Task: estimate the DFT-r2SCAN result for C7Si [P-4m2, #115].
Answer: calculated band gap 1.7 eV

Task: estimate the PET-OMAD-S (machine-learned potential) result for BeSnPAs [Cc, #9].
Answer: lowest optical phonon at the zone centre (negative if imaginary) 82.85 cm⁻¹

Q: What does WC give for Nb2Fe3Al [P4/mmm, #123]?
A: The magnetic moment is 0.2 μB/atom.

Task: estimate the rev-vdW-DF2 result for Sn5Ge3O8 [P4mm].
Answer: volume 17 Å³/atom

Q: What does r2SCANh give for CaAgAsS4 [I-4, #82]?
A: The calculated smallest direct gap is 2.845 eV.

Task: estimate the optB88-vdW result for COTe [R3m, #160] (+2% uniaxial deformation along [11-20]) (remark: doubtful).
Answer: hole mass (harmonic mean over directions) 1.505 m_e

Task: estimate the DFT (LDA) result for magnesium germanide [Pnma, #62] (+0.8% (001) biaxial strain).
Answer: density of states within about 0.4 eV of the Fermi level 0.203 states/eV per atom, energy relative to the unstrained cell 0.871 meV/atom and mean in-plane stress, positive in tension 0.924 GPa

Q: What does DFT-r2SCAN give for SrY2H8 [P4/mmm, #123]?
A: The density is 2.801 g/cm³, the mean distance to the nearest neighbour is 2.252 Å, the lattice constant a is 5.274 Å, the lattice constant c is 5.830 Å and the mean distance from the H site to its 8 nearest neighbours is 2.491 Å.

Q: What does DFT-PBEsol give for CsIBr6 [C2/m, #12]?
A: The lowest optical phonon at the zone centre (negative if imaginary) is -38.21 cm⁻¹.

Task: estimate the MACE-MPA-0 (machine-learned potential) result for a sheet of silver fluoride.
Answer: mean in-plane Young's modulus of the sheet 7.500 N/m

Task: estimate the r2SCAN+rVV10 result for PtZn7Ag [Fmm2, #42].
Answer: calculated band gap 0.0 eV

Task: estimate the rev-vdW-DF2 result for ZrSiTe4 [Cmc21, #36] (at a pressure of 1.5 GPa).
Answer: calculated smallest direct gap 0.162 eV

Task: estimate the MACE-MPA-0 (machine-learned potential) result for Ru3Rh2Co2 [R-3m, #166].
Answer: lowest optical phonon at the zone centre (negative if imaginary) 59.00 cm⁻¹

Task: estimate the DFT (LDA) result for MnIr2Al4 [R-3m, #166].
Answer: density of states within about 0.2 eV of the Fermi level 0.374 states/eV per atom, spin polarisation near the Fermi level -21.94 % and largest spin moment on one atom 2.847 μB

Q: What does PET-OMat-S (machine-learned potential) give for Nb4Ti4Ru4Al3Ga [P-43m]?
A: The volume is 16 Å³/atom.

Task: estimate the DFT-PBEsol result for Sc3HfZn4 [P4/mmm, #123].
Answer: lowest optical phonon at the zone centre (negative if imaginary) 70.78 cm⁻¹